DFT results

Compound	Symmetry	Case	Method	Remark	CBM depth below vacuum [eV]	measured
ordered AlP0.5As0.5(11-20) surface	R3m	9.9 Å film	revPBE	-	4.54	-
NaLiSe	F-43m	(110) surface, 9.2 Å film	PBE	doubtful: the cells may differ in a second way, such as a distortion that only some of them made, so their differences needn't come from the stated change	2.07	-
InGa2P3	Imm2	(010) surface, 11.8 Å film	revPBE	doubtful: the k-points may have missed a band edge, or a crossing of bands	4.24	-
ordered InAs0.4Sb0.6(1 0 0) surface	I-4m2	9.2 Å film	LAK	-	3.92	-
Al2AsSb	R3m	(11-20) surface, 4.2 Å film	PBEsol	-	3.76	-
sodium gold telluride NaAuTe	P63/mmc	(11-20) slab, 9.4 Å film	MS2	-	3.22	-
ordered Ga0.4Al0.6Sb(11-20) surface	Cm	4.3 Å film	HSE06	-	3.51	-
hafnium platinum sulfide HfPt2S6	P-31m	two-dimensional structure, 1 layer	rVV10	-	4.71	-
aluminum nitride (AlN)	-	(10-10) slab, 8.1 Å film	PBE+D3(BJ)	-	3.10	AlN (P63mc): electron affinity = 1.9 eV
rutile titanium dioxide(1 0 0) surface	-	6.9 Å film	RPBE	-	5.50	TiO2 (rutile, P42/mnm): electron affinity = 4 eV (single crystal, vacuum-reduced n-type, derived using Au work function 4.9 eV, Au Schottky barrier height)
scandium indium aluminum nitride Sc3In2AlN6	C2/m	(1 0 0) slab, 9.5 Å film	revPBE	-	3.11	-
ordered Hg0.5Cd0.5S(10-10) surface	P63mc	10.8 Å film	HSE06@PBE	-	4.71	-
LiBr	-	(001) film, about 14 Å thick	HSE06@PBE	-	1.30	-
Bi5SbSe9	-	two-dimensional structure	HSE06	doubtful	4.86	-
red zinc diphosphide(0 0 1) surface	-	18.4 Å film	HSE06@PBE	-	3.34	-
ordered Ga0.5Al0.5N(1 0 0) surface	Pmn21	9.5 Å film	PBE	-	3.54	-
ScGaAlN3	I4mm	(110) surface, 4.3 Å film	PBEsol	-	2.88	-
ordered SnSe0.5Te0.5	C2/m	two-dimensional structure, 2 layers	LDA	-	3.90	-
ordered In0.5Ga0.5Sb(11-20) surface	P3m1	8.9 Å film	PBEsol	-	3.88	-
ordered W0.5Mo0.5S2	-	two-dimensional structure	HSE06	-	3.84	-
ordered In0.5Ga0.5Se	R3m	two-dimensional structure, 4 layers	PBEsol+D3(BJ)	doubtful	4.13	-
scheelite-type strontium molybdate(0 0 1) surface	-	12.2 Å film	RPBE	-	3.39	-
SnGe2S3Se3	P31m	two-dimensional structure, 3 layers	LDA	doubtful: the smearing may have much effect on the result	5.70	-
ordered Ba0.5Sr0.5Si2(1 1 0) surface	C2221	13.3 Å film	PBE	-	2.97	-
Pb2SSe	P3m1	(11-20) surface, 5.0 Å film	PBEsol	-	2.82	-
BiSeCl	Pnma	(001) surface, 15.0 Å film	PBE+D4	-	4.22	-
In2SbBi(11-20) surface	R3m	9.5 Å film	PBE+rVV10L	-	3.98	-
rubidium tin oxide Rb2SnO2	P212121	(1 0 0) slab, 5.9 Å film	PBE	-	0.98	-
ordered Ga0.5Al0.5Te	-	two-dimensional structure	PBE	doubtful	3.32	-
rhombohedral antimony selenide	R-3m	two-dimensional structure, 3 layers	r2SCAN+D4	-	4.88	Sb2Se3 (Pnma): electron affinity = 4.15 eV
hexagonal gallium phosphide(11-20) surface	-	9.6 Å film	PBEsol	-	3.95	GaP (cubic, F-43m): electron affinity = 4 eV
GeBiSbTe4	R3m	sheet, 1 layer	PBEsol	-	4.26	-